{"formula": "HZO", "sg": "No. 7", "case": "nearest-neighbor Mg_Hf–Hᵢ pair, net magnetization 1 μB (q = +2), 0 μB (q = +1), metastable geometry for q = +1", "xc": "DD-r²SCAN", "remark": "from an extrapolated curve; such values missed their lab check", "Franck–Condon relaxation energy in charge state +2 after a vertical transition from charge state +1 [eV]": 1.32, "HR factor, q = +2, starting at the q = +1 geometry": 37}
{"formula": "ruthenium metal", "sg": "No. 194", "case": "P atom adsorption on the (0001) surface, P in a mid-terrace hcp site, bound to 3 terrace Ru atoms, one P per 8.1 Å of step, close-packed A step (square microfacet), unreconstructed vicinal (01-19) surface, alternating A and B steps, mean terrace width 10.5 Å", "xc": "GGA-PBEsol", "remark": "converged only to about 0.04 eV", "work function change relative to the clean surface [eV]": 0.02}
{"formula": "antiferroelectric lead zirconium oxide", "case": "Co_Zr", "xc": "r2SCAN meta-GGA", "remark": "this charge state isn't settled", "Q_Bader(Co), q = +6 [e]": 1.70, "Q_Bader(Co), q = +1 [e]": 1.74, "Q_Bader(Co), q = 0 [e]": 1.67, "Q_Bader(Co), q = -1 [e]": 1.67}
{"formula": "hydrogen-containing amorphous carbon (36 at.% H, cell formula C₉₆H₅₄)", "case": "reaction C-C + HBr → C-Br + H-C of one molecule with one C-C bond, for a typical C–C bond of 1.58 Å, with 2 H and 2 C neighbors on the attacked atom and 1 H and 3 C on the leaving atom, whose other bonds make angles of 101°, 106° and 113° with this bond", "xc": "rev-vdW-DF2 on r²SCAN+rVV10 geometries", "remark": "barely checked against measurements; the glass is a bond-switching model; probably about 0.2 eV too low, to judge by coupled cluster on molecules; the highest of 2 saddles", "TS energy (relative to the isolated molecule and bare glass) [eV]": 2.41, "transition-state energy above the molecule's lowest state beside the bond [eV]": 1.59}